First-principles data

When HfNbC₂ [R-3m] is calculated with r²SCAN, the product of resistivity and electron mean free path along the least favourable axis is 11.0 ×10⁻¹⁶ Ω m².
When CrMoF₅ [P2₁/c] is calculated with r2SCAN+U shifted to the HSE06 gap, the 589 nm refractive index for polarization 20° off the c-axis is 1.54, the refractive index nb at 589 nm is 1.56 and the n(589 nm) at 36° from the a axis is 1.56.
When MgCl₂·4H₂O [Pbcn] is calculated with r2SCAN+rVV10, the electric field gradient (EFG) Vzz at magnesium nuclei is 2.17 ×10²¹ V/m², the (Vxx − Vyy)/Vzz at the Mg site is 0.41, the Mg quadrupolar coupling constant CQ (absolute value) is 10.4 MHz, the maximum magnesium nuclear quadrupole resonance (NQR) frequency is 3.04 MHz, the electric field gradient (EFG) Vzz at chlorine nuclei is 2.20 ×10²¹ V/m² and the (Vxx − Vyy)/Vzz at the Cl site is 0.71.
We ran r²SCAN on Mg₄Pd₂GeSi [P-6m2] and found that its R(450 nm) is 50 %, its R(550 nm) is 55 %, its R(633 nm) is 55 % and its R(650 nm) is 55 %.